CuZnO2 (R3m) by r2SCAN -> DOS within ~0.4 eV of EF 0.624 states/eV per atom
Sb4SnGe7 (P2) by PBEsol -> DOS within ~0.4 eV of EF 0.447 states/eV per atom
Ge7Si (R3) by PBEsol+D3(BJ) (remark: doubtful) -> DOS within ~0.4 eV of EF 0.181 states/eV per atom
Ti2TaWSi4 (Pmm2) by SCAN -> DOS within ~0.4 eV of EF 0.436 states/eV per atom
LaB6 (Pm-3m) by r2SCAN+rVV10 -> DOS within ~0.4 eV of EF 0.121 states/eV per atom
rock-salt ZrN (Fm-3m), B substituting for N, 1 in 27 by PBEsol -> DOS within ~0.4 eV of EF 0.296 states/eV per atom
Au2In3Sn (R3m) by PBE+D3 -> DOS within ~0.4 eV of EF 0.351 states/eV per atom
Ca2GaSn (Amm2), neutral Ga vacancy, 28-atom cell by PBE -> DOS within ~0.4 eV of EF 0.435 states/eV per atom
LuRu2Si2 (I4/mmm), V(Lu)^×, 25-atom supercell by PBE -> DOS within ~0.4 eV of EF 0.503 states/eV per atom
SnSi3C2Ge2 (Pmm2), B(C) (next to 4 Si), 1 of 8 replaced by LDA -> DOS within ~0.4 eV of EF 0.231 states/eV per atom
TiSSe (P3m1), neutral Se interstitial, 27-atom cell by PBE+D3(BJ) -> DOS within ~0.4 eV of EF 0.409 states/eV per atom
theta-TaN (P-6m2) by PBEsol -> DOS within ~0.4 eV of EF 0.059 states/eV per atom